Calculated properties

| Crystal | Space group | Method | Formation energy from the elements [eV/atom] |
|---|---|---|---|
| Pr2Mn2Co15 | R-3m | r2SCAN | -0.04 |